DFT results

With rev-vdW-DF2//r2SCAN+rVV10, we obtain for methoxo(methyl)bis(methylcyclopentadienyl)hafnium adsorbed on a full inhibitor layer of trimethoxy(propyl)silane (bound by Si(nPr)(OMe)3 → SiC5H13O2* + CH2O* + ½ H2; 2.0 per nm²), less one molecule per cell, on bare (110) face of tungsten (1.48 nm² periodic slab model) (remark: not checked against measurements; the reference layer relaxed to a lower form) an energy of molecular adsorption, with negative values meaning bound of -1.55 eV.

Calculations on H2 adsorbed on a full inhibitor layer of acetylacetone (enol) (bound by Hacac + NH2* → C5H7O2* + NH3; 3.4 per nm²) on amorphous Si$_{3}$N$_{4}$ with 4.3×10¹⁴ cm⁻² NH$_{2}$ and 4.3×10¹⁴ cm⁻² NH (1.16 nm² periodic slab model) with optB88-vdW//r2SCAN+rVV10 (remark: r2SCAN+rVV10 missed its lab check on layers' densities and losses; one patch of a glass that a learned potential made; the slab has a lower form) yield an energy of molecular adsorption, with negative values meaning bound of -0.11 eV.